DFT results

Experiment gives MnPd2In (cubic, Fm-3m) at ambient pressure an ordered moment of 4.3 μB (for Mn, 4.2 K).
Task: estimate the DFT (LDA) result for Heusler MnPd2In (at 5 GPa).
Answer: density of states within about 0.2 eV of the Fermi level 0.484 states/eV per atom, mean Fermi velocity 6.410 10⁵ m/s, spin polarisation near the Fermi level -25.03 % and largest spin moment on one atom 3.736 μB

Q: What does DFT-r2SCAN give for Y2CrN [R-3m, No. 166] (+3% biaxial strain in the (0001) plane)?
A: The density of states within about 0.2 eV of the Fermi level is 0.483 states/eV per atom, the mean Fermi velocity is 3.292 10⁵ m/s, the spin polarisation near the Fermi level is 11.38 %, the largest spin moment on one atom is 4.179 μB and the mean in-plane stress, positive in tension is 4.973 GPa.

Q: What does DFT-r2SCAN give for SrAgSi3 [I4mm, No. 107] (+1.2% biaxial strain in the (110) plane)?
A: The density of states within about 0.2 eV of the Fermi level is 0.217 states/eV per atom, the energy relative to the unstrained cell is 1.989 meV/atom and the mean in-plane stress, positive in tension is 1.377 GPa.

Task: estimate the DFT-HSE06 result for Hf2MoIn [P4/mmm, No. 123] (at 4 GPa).
Answer: density of states within about 0.2 eV of the Fermi level 0.377 states/eV per atom and mean Fermi velocity 5.262 10⁵ m/s

Q: What does DFT (LDA) give for TaTi2SiC4 [P3m1] (-2.4% uniaxial strain along [0001], other dimensions held)?
A: The density of states within about 0.2 eV of the Fermi level is 0.284 states/eV per atom, the energy relative to the unstrained cell is 6.390 meV/atom and the uniaxial stress, positive in tension is -6.996 GPa.

Q: What does EV93 give for La2Ag2O5 [C2/m, No. 12] (at 2 GPa)?
A: The density of states within about 0.2 eV of the Fermi level is 0.275 states/eV per atom.

Q: What does DFT-HSE06 give for Mg2PdH4 [I4/mmm, No. 139]?
A: The density of states within about 0.2 eV of the Fermi level is 0.073 states/eV per atom.

Q: What does r2SCAN+SOC give for NbTa4 [I4/mmm]?
A: The density of states within about 0.2 eV of the Fermi level is 1.333 states/eV per atom.

Q: What does MS0 give for Hf4RhAg [P4/mmm, No. 123]?
A: The density of states within about 0.2 eV of the Fermi level is 0.522 states/eV per atom.

Q: What does DFT (LDA) give for Nb2W2CN [I-4m2]?
A: The density of states within about 0.2 eV of the Fermi level is 0.403 states/eV per atom.

Task: estimate the WC result for CdRh2Al [Fm-3m, No. 225] (on the lattice of CdRh2In).
Answer: density of states within about 0.2 eV of the Fermi level 0.388 states/eV per atom and mean Fermi velocity 5.901 10⁵ m/s

Task: estimate the DFT-HSE06 result for NbRu2Mo5 [I4/mmm, No. 139].
Answer: density of states within about 0.2 eV of the Fermi level 1.011 states/eV per atom

Task: estimate the DFT-HSE06 result for ScTe [P6_3/mmc, No. 194].
Answer: density of states within about 0.2 eV of the Fermi level 0.430 states/eV per atom

Task: estimate the DFT (LDA) result for NiSi [Pmmn, No. 59] (+4.5% shear strain between [010] and [100]).
Answer: density of states within about 0.2 eV of the Fermi level 0.278 states/eV per atom, mean Fermi velocity 5.826 10⁵ m/s, energy relative to the unstrained cell 9.388 meV/atom and shear stress 6.011 GPa

Task: estimate the DFT-HSE06 result for Sr2MnO3 [Immm, No. 71].
Answer: density of states within about 0.2 eV of the Fermi level 0.079 states/eV per atom, spin polarisation near the Fermi level -4.50 % and largest spin moment on one atom 3.466 μB

Task: estimate the r2SCAN+SOC result for PdTeSe [P3m1, No. 156].
Answer: density of states within about 0.2 eV of the Fermi level 0.411 states/eV per atom and mean Fermi velocity 5.614 10⁵ m/s

Q: What does DFT-PBEsol give for ScCu4In [F-43m] (+0.8% uniaxial strain along [001])?
A: The density of states within about 0.2 eV of the Fermi level is 0.111 states/eV per atom, the energy relative to the unstrained cell is 0.413 meV/atom and the uniaxial stress, positive in tension is 1.169 GPa.

Q: What does DFT-r2SCAN give for TaCu [Pnma, No. 62] (on the lattice of TaIr)?
A: The density of states within about 0.2 eV of the Fermi level is 0.813 states/eV per atom.

Task: estimate the WC result for LaZrCo2Ge2 [P-3m1, No. 164].
Answer: density of states within about 0.2 eV of the Fermi level 0.642 states/eV per atom

Q: What does DFT-PBEsol give for YCo2P2 [I4/mmm] (-1.6% biaxial strain in the (100) plane)?
A: The density of states within about 0.2 eV of the Fermi level is 0.480 states/eV per atom, the spin polarisation near the Fermi level is -0.90 %, the largest spin moment on one atom is 0.576 μB, the energy relative to the unstrained cell is 7.852 meV/atom and the mean in-plane stress, positive in tension is -6.092 GPa.

Task: estimate the DFT-HSE06 result for SnGe3C2 [P3m1, No. 156].
Answer: density of states within about 0.2 eV of the Fermi level 0.101 states/eV per atom, shear modulus (Hill average) 72.18 GPa, Young's modulus (Hill average) 177.5 GPa, elastic constant C11 202.9 GPa, elastic constant C12 64.34 GPa and elastic constant C13 47.08 GPa

Q: What does DFT-r2SCAN give for TiTaCu [P4/nmm, No. 129] (at 6 GPa)?
A: The density of states within about 0.2 eV of the Fermi level is 0.864 states/eV per atom.

Q: What does DFT (LDA) give for Zr2Ag2GaAl [P-6m2, No. 187]?
A: The density of states within about 0.2 eV of the Fermi level is 0.835 states/eV per atom.

Q: What does rVV10 give for MgTiAuPd [F-43m]?
A: The density of states within about 0.2 eV of the Fermi level is 0.905 states/eV per atom, the mean Fermi velocity is 3.517 10⁵ m/s, the shear modulus (Hill average) is 38.69 GPa, the Young's modulus (Hill average) is 104.8 GPa, the elastic constant C11 is 149.6 GPa and the elastic constant C12 is 104.6 GPa.

Q: What does DFT (LDA) give for Ca2Ir2AlSi [P4mm, No. 99]?
A: The density of states within about 0.2 eV of the Fermi level is 0.473 states/eV per atom.

Q: What does HSEsol+SOC give for Zr3Nb3Ir2 [R32, No. 155]?
A: The density of states within about 0.2 eV of the Fermi level is 0.579 states/eV per atom.

Task: estimate the DFT (LDA) result for MgRhZn [Imma, No. 74].
Answer: density of states within about 0.2 eV of the Fermi level 0.395 states/eV per atom

Q: What does WC give for Sr2NiCuSb2 [P-6m2, No. 187] (+2.4% biaxial strain in the (0001) plane)?
A: The density of states within about 0.2 eV of the Fermi level is 0.707 states/eV per atom.

Q: What does DFT (LDA) give for Ag2HfP2 [P-3m1, No. 164]?
A: The density of states within about 0.2 eV of the Fermi level is 0.118 states/eV per atom, the shear modulus (Hill average) is 54.08 GPa, the Young's modulus (Hill average) is 142.5 GPa, the elastic constant C11 is 203.5 GPa, the elastic constant C12 is 101.7 GPa and the elastic constant C13 is 100.9 GPa.

Q: What does SCAN+rVV10 give for BaSrPd2As2 [P-3m1, No. 164]?
A: The density of states within about 0.2 eV of the Fermi level is 0.634 states/eV per atom.

Task: estimate the BLYP result for Na2WOCl5 [I4mm].
Answer: density of states within about 0.2 eV of the Fermi level 0.394 states/eV per atom

Task: estimate the optB88-vdW result for ZrCu3S4 [P-43m, No. 215] (on the lattice of TiCu3S4) (remark: doubtful: the average over energy may be far from the value at the Fermi level itself, and can even change the other way).
Answer: density of states within about 0.2 eV of the Fermi level 0.951 states/eV per atom